Calculated properties

silver hexafluorogermanate (space group P2₁/c, #14) by DFT (r2SCAN) → incompressibility 10 GPa